Calculated properties

Within r2SCAN, an extra Pt atom in amorphous Cu50Zr50 (relaxed from the largest voids, mean over sites) (remark: a learned potential made the glass) is found to have a Bader charge of Pt at rest of -1.98 e, a Bader atomic volume of Pt in the relaxed resting position of 24.8 Å^3, a magnetic moment of Pt at rest (not at a saddle point) of 0 Bohr magnetons and a nearest-neighbor distance of Pt in the relaxed structure of 2.56 Å.